Simulation summary

crystal & space group & system & functional & result \\
\hline
Al4NbTi3 & Pm, #6 & - & r2SCAN & lattice parameter a 5.210 Å; unit-cell edge length b 4.560 Å; lattice parameter c 5.461 Å; ρ 4.408 g cm⁻³; average nearest-neighbour interatomic distance 2.723 Å; cell angle beta (conventional cell) 90.21 deg \\
AgCu2Pd3 & P-3m1, #164 & - & r2SCAN & ρ 10.76 g cm⁻³; average nearest-neighbour interatomic distance 2.599 Å; lattice parameter a 4.308 Å; lattice parameter c 5.325 Å; mean Cu–neighbor distance (8 nearest neighbors) 2.630 Å; mean Ag–neighbor distance (8 nearest neighbors) 2.691 Å \\
FeLa3O & Pm-3m, #221 & - & PBEsol+SOC & magnetization M 0.5 μB per atom \\
Y2LuLaO6 & Pm, #6 & under uniaxial strain of -1% in the [100] direction & DD-RSH-CAM & calculated energy band gap 6.6 eV \\